DFT results

compound; symmetry; system; theory; remark; result
InGaZnO4 quenched into the amorphous state at 270 K ps⁻¹; -; "Ga atom (bonded to 4 O; 3.41 Å from the defect) at an O vacancy holding one H (charge +1; as H on metal; the missing O was bonded to 1 In, 1 Ga and 1 Zn; nearest metals Ga at 2.0 Å, In at 2.1 Å, Zn at 2.7 Å, In at 3.1 Å and Ga at 3.4 Å)"; r2SCAN meta-GGA; "such values missed their lab check; a learned potential made the glass"; "quadrupole coupling C_Q of ⁷¹Ga -13.1 MHz; field-gradient asymmetry η 0.36"
gas-phase dissociative ionization e⁻ + Fe(CO)4(NCMe) → Fe(CO)3(NCMe)⁺ + CO + 2 e⁻; -; NCMe: acetonitrile; B2GP-PLYP-D3(BJ)//ωB97X-D3(BJ); "not checked against measurements; the double hybrid and the other functionals disagree; a ground state's spin is unsure"; thermochemical threshold energy at 0 K 9.28 eV
RuAl(110) (clean surface); -; "surface Ru atom (bonded to 6 Al and 4 Ru, and to O of the adsorbate; 0.1 Å above the adsorbate-free surface's top heavy atom) beside intact adsorbed H2O2, surface coverage 1.00 nm⁻²"; r2SCAN on r2SCAN+rVV10 geometries; at best metastable, as a reacted form is lower; "Bader charge of Ru (ground state) -1.55 e; Bader charge of Ru (with the core hole, counting its charge) -1.40 e"
alpha-quartz SiO2; -; Ge–Ge complex (Ge_Si–Ge_Si), charge -1, spin 1/2, about C1 symmetry, nucleus: Si with 4 O at 1.58 to 1.63 Å, 3.2 Å from the atom with the most spin; HSE06 hybrid DFT; "this charge is never the stable one; the isotropic part lacks core polarization"; "isotropic ²⁹Si hyperfine coupling a -20.3 MHz; axial ²⁹Si hyperfine coupling b (A∥ = a + 2b) -1.04 MHz"
an isolated pair of neutral Ca and Kr atoms; -; lowest electronic state found, head-on collision, by centre-of-mass energy; scalar-relativistic LDA; not checked against measurements; "distance of closest approach (at 1 eV) 2.363 Å; distance of closest approach (at 3 eV) 2.064 Å; distance of closest approach (at 10 eV) 1.736 Å; distance of closest approach (at 30 eV) 1.423 Å; distance of closest approach (at 100 eV) 1.079 Å; distance of closest approach (at 300 eV) 0.803 Å"
the CsCl-type NiAl(110) / Si-terminated fluorite CoSi2(111) junction; -; listed from the bottom up, strained by up to 2.8%, each crystal's close-packed rows turned from the last one's by 9°; PBEsol + Landauer transport; "the same calculation in r2SCAN missed its lab check on sharp joins of pure metals; an idealized interface"; "specific resistance 2.53 fΩ m²; mean electron reflection probability (incident from the lower NiAl) 73.2 %; mean electron reflection probability (incident from the upper CoSi2) 67.1 %; Landauer conductance per area 0.2771 ×10¹⁵ S/m²"
single Zn atom on free-standing graphene with a six-atom vacancy (one ring removed) whose 6 edge atoms are substituted by O; -; -; r2SCAN+rVV10; this method missed its lab check; "binding energy (at its deepest site, against the free atom, positive if bound) 0.16 eV; energy relative to the free atom (at the transition state for passing through) 0.29 eV; energy relative to bulk Zn (at its deepest site) 1.52 eV; energy relative to bulk Zn (at the transition state for passing through) 1.97 eV; energy relative to an adatom on the pristine sheet (at its deepest site) -0.02 eV; energy relative to an adatom on the pristine sheet (at the transition state for passing through) 0.43 eV"
wurtzite Al0.75Sc0.25N with Si on 8.33% of the cation sites and C on 8.33% of the anion sites; -; stress-free, one quasi-random Al32Sc12Si4C4N44 cell, single domain; DFT (PBEsol); not checked against measurements; "elastic constant C11 316 GPa; elastic constant C12 150 GPa; elastic constant C13 126 GPa; elastic constant C33 220 GPa; elastic constant C44 102 GPa"
the reaction SiCl2(CH3)2* → SiCl(CH3)2* + Cl* on W(110); -; -; r2SCAN+rVV10//rev-vdW-DF2; not checked against measurements; reaction energy (each species adsorbed separately) -2.13 eV
fluorinated m-HfO2(-111) with 18.3 F/nm²; -; etch step *HfF5 + *O + HF(g) + H2O(g) → *HfF5-F + *O-H + H2O(g) (HF splitting its H-F bond over HfF5 and O, with H2O as the proton's relay), 1.31 nm² surface cell; r2SCAN+rVV10; "not checked against measurements; a barrierless path may exist; a higher saddle may lie on the way; other bonds change too; the saddle covers only a later part of the step; the saddle may be that of another motion; the surface is metastable, as it has a lower form"; "activation barrier (from the start of the path) 1.24 eV; transition-state energy (relative to the separated reactants) -0.80 eV; overall barrier (largest rise from any state to a later one, desorption included) 2.11 eV"
amorphous 2:1:1 indium-gallium-zinc oxide; -; "O atom (bonded to 2 Ga and 2 Zn; 3.52 Å from the defect) at interstitial H (charge +1; as a hydroxyl; nearest metals Ga at 2.3 Å, In at 2.4 Å, Ga at 2.5 Å, Ga at 2.8 Å and In at 3.0 Å)"; LAK on r2SCAN geometries; "such values missed their lab check; a learned potential made the glass; the sign means little, as η is near 1"; quadrupole coupling C_Q of ¹⁷O -2.83 MHz
cubic NiAl; Pm-3m; molybdenum on a nickel site at an antiphase domain boundary lying on (112), displacement vector 1/2[11-1]; r2SCAN meta-GGA; -; "Bader charge of Mo (on the site nearest the fault plane) -1.83 e; distance from Mo to its nearest atom (on the site nearest the fault plane) 2.534 Å; Bader charge of Mo (far from the fault) -2.77 e; distance from Mo to its nearest atom (far from the fault) 2.539 Å; relaxation volume (far from the fault) 7.9 Å³"
fcc Cu(111) / 3 atomic planes of N-terminated rock-salt TiN(111) / hcp Ru(0001) junction; -; stacking sequence from the bottom, 13:9:12 surface-cell match, coherency strain at most 2.5%, relative azimuthal rotation of close-packed rows between neighbours 14° then 30°; r2SCAN meta-GGA; an idealized interface; "net Bader charge per area of the lower Cu 4.4 e/nm²; net Bader charge per area of the TiN -10.4 e/nm²; net Bader charge per area of the upper Ru 6.0 e/nm²"
*(CH3)3CNH2 → *CH3C(CH2)(CH3)NH2 + *H on the N/Ti-terminated TiN(100) facet; -; -; optB88-vdW//rev-vdW-DF2; the same calculation in rev-vdW-DF2 missed its lab check; "activation barrier from the adsorbed reactant 1.42 eV; energy of the transition state relative to the gas-phase reactant 0.23 eV"
monoclinic HfZrO4; Pc; H interstitial, μ_tot(q = 0) = 1 μB, μ_tot(q = -1) = 0 μB; r2SCAN meta-GGA; "one charge is never the lowest (negative U); the host also self-traps holes; such energies were too low in their lab check"; vertical emission energy if radiative (hole capture at charge -1) 0.18 eV
Si–N bond cleavage in Si(CH3)3-NHSiH3 (a cluster model of SiCN) by OH⁻ in aqueous solution; -; 1 M etchant, 3 more waters treated explicitly, associative channel; ωB97M-V/SMD//B3LYP-D4; "this method missed its lab check; ωB97M-V's Si-N barriers are far below those from measured etch rates"; "Gibbs energy barrier at 25 °C (largest rise from the reactants or any minimum reached first) 92.5 kJ/mol; log10 of the Eyring rate per bond in s⁻¹ (25 °C, 1 mol/L of etchant) -3.4; log10 of the second-order Eyring rate constant per bond in L mol⁻¹ s⁻¹ (25 °C, dilute limit) -3.4"
β-Si3N4(0001) with 6.0 NH2 and 6.0 NH per nm²; -; band of the N-H stretch of weakly hydrogen-bonded NH bonded to two Si (one mode per cell) at the reacting site before the step N-H* + SiMe2(NMe2)2 → N-SiMe(NMe2)2* + CH4, 1.5 nm² cell; r2SCAN+rVV10; such values missed their lab check in r2SCAN+rVV10; "harmonic wavenumber 3395 cm-1; harmonic wavenumber with D in place of H 2480 cm-1"
free pair of neutral carbon and titanium atoms; -; lowest potential curve found, separated-atom asymptote set to zero; scalar-relativistic Hartree-Fock; not checked against measurements; interaction energy (1.4 Å apart) 2.223 eV
rhodplumsite (Rh3Pb2S2); -; r2SCAN lattice parameters and atomic positions; r2SCAN meta-GGA; -; "product ρλ of resistivity and mean free path (constant mean free path, along a) 21.3 ×10⁻¹⁶ Ω m²; product ρλ of resistivity and mean free path (constant mean free path, along c) 24.7 ×10⁻¹⁶ Ω m²; product ρλ of resistivity and mean free path (constant mean free path, from the conductivity's mean over directions) 22.3 ×10⁻¹⁶ Ω m²"
amorphous 1:3:2 indium-gallium-zinc oxide; -; Ga atom (bonded to 5 O at 1.86 to 2.07 Å), pristine, quenched model 5; r2SCAN meta-GGA; "such values missed their lab check; a learned potential made the glass"; "quadrupole coupling C_Q of ⁷¹Ga 12.4 MHz; field-gradient asymmetry η 0.67"
gas-phase dissociative ionization e⁻ + IrCp(PMe3) → Ir(PMe3)⁺ + Cp + 2 e⁻; -; -; ωB97M-V//ωB97X-D3(BJ); not checked against measurements; thermochemical threshold energy at 0 K 9.75 eV
amorphous oxide of In and Ga in the atomic ratio 3:1; -; In atom (bonded to 5 O at 2.05 to 2.23 Å), pristine, quenched model 2; r2SCAN with semicore states; "such values missed their lab check, which had only other elements; a learned potential made the glass"; quadrupole coupling C_Q of ¹¹⁵In 196 MHz
regular Si-O bond near the interface of HfO2/SiO2 on Si(001); -; 1.7 Å into the amorphous SiO2 from interface 1, the upper (001) face of Si against SiO2, total charge 0, reaction: among the atoms of Si-O + H2, a step that breaks Hf-H and H-H and forms O-H and Si-H; r2SCAN+rVV10 + transition-state theory with a kT/h prefactor; "one path at one site in one model; a more direct path may be much lower; not checked against measurements"; "log10 of the zero-point-corrected forward rate per second (at 125 °C) -25.1; log10 of the zero-point-corrected forward rate per second (at 400 °C) -9.4; log10 of the zero-point-corrected reverse rate per second (at 125 °C) 2.3; log10 of the zero-point-corrected reverse rate per second (at 400 °C) 6.9"
the gas-phase dissociative ionization e⁻ + SF2Cl → SF2 + Cl⁺ + 2 e⁻; -; -; r2SCAN-D4//ωB97X-D3(BJ); not checked against measurements; thermochemical threshold energy at 0 K 14.61 eV
Zr2Al2O7 glass; -; reaction Al-O + NH3 → Al-NH2 + H-O of one molecule with one Al-O bond, at one 1.85 Å bond picked as typical, with the attacked Al bonded to 6 O, and the leaving O to 2 Al and 1 Zr at angles of 111° and 114° to the bond, before the molecule comes; r2SCAN+rVV10; a learned potential made the glass; "Bader charge of the attacked Al 2.52 e; Bader charge of the leaving O -1.57 e"
pseudomorphic ruthenium on titanium (0001); -; 2 ML film; r2SCAN+rVV10; the slab's magnetism may be an artefact; "work function 4.88 eV; shortest distance from the first layer to substrate Ti 2.50 Å; magnitude of the top layer's Hirshfeld spin moment per atom 0.00 μB; top layer's d-band centre relative to the Fermi level -1.25 eV"
w-AlN; -; Li replacing Al, N_defect = 1e20 cm^-3, charge state -2, free-carrier scattering omitted; PBEsol (partly with r2SCAN force constants) + T-matrix and Boltzmann transport; "the same calculation in r2SCAN missed its lab check on dopants that give free carriers; the defect's scattering is probably a little low"; "mean phonon-defect scattering rate from the force-constant change alone (2 THz) 0.33 ns⁻¹; mean phonon-defect scattering rate from the force-constant change alone (3 THz) 1.8 ns⁻¹; mean phonon-defect scattering rate from the force-constant change alone (4 THz) 6.7 ns⁻¹; mean phonon-defect scattering rate from the force-constant change alone (6 THz) 130 ns⁻¹; mean phonon-defect scattering rate from the force-constant change alone (8 THz) 130 ns⁻¹; mean phonon-defect scattering rate from the force-constant change alone (12 THz) 160 ns⁻¹"
adsorbate-free Si0.5Ge0.5(100) with p(2×2) dimer buckling; -; BCl3 adsorbed, supercell area 1.22 nm², p_gas = 10 Pa; transition-state theory on r2SCAN+rVV10; "not checked against measurements; one random arrangement of the alloy"; log10 of the equilibrium fractional coverage by the intact molecule, ignoring reactions (250 °C) -8.0
Sn-substituted Pca2₁ ZrO2, 3.12% of cation sites; -; no applied stress, one SQS realization with cell contents Zr31SnO64; r2SCAN meta-GGA; not checked against measurements; mean optical permittivity 5.02
BCl3 adsorbed on Si(111), with one H on each top Si atom; -; coverage 0.87 per nm², intact; CCSD(T)-corrected RPA+rSE//r2SCAN+rVV10; not checked against measurements; adsorption energy (negative if bound) -0.25 eV
an isolated pair of neutral I and Bi atoms; -; lowest electronic state found, relative to the separate atoms; scalar-relativistic PBE0; not checked against measurements; "interaction energy (0.9 Å apart) 615.6 eV; interaction energy (1 Å apart) 392.8 eV; interaction energy (1.1 Å apart) 254.5 eV"
amorphous 5:1:6 indium-gallium-zinc oxide; -; "Zn atom (with a share of the trapped electrons; neighbours O at 1.97, 1.97 and 2.00 Å; nearest metal In at 2.56 Å; 2.48 Å from the defect) at an O vacancy holding one H (charge -1; as H on metal; the missing O was bonded to 2 In and 2 Zn; nearest metals Zn at 1.9 Å, In at 2.1 Å, In at 2.1 Å, Zn at 2.5 Å and In at 3.2 Å)"; LAK ΔSCF on r2SCAN geometries; "not checked against measurements; a learned potential made the glass; it may ionize in a larger cell; metals trap two of the electrons, and in HSE06 such forms are almost never as stable as charge +1; without the cell's charged background, about 0.2 eV higher per unit of positive charge"; core-level Zn 2p binding-energy shift (relative to its element's mean in the defect-free film) -0.08 eV